compound	symmetry	theory	elastic shear modulus [GPa]	tensile modulus [GPa]	Poisson ratio	density [g/cc]	bulk modulus B [GPa]	universal anisotropy index A^U
C4H14Br2N2	P2_1/c	r²SCAN+rVV10	5.7	15.3	0.34	1.91	15.4	0.68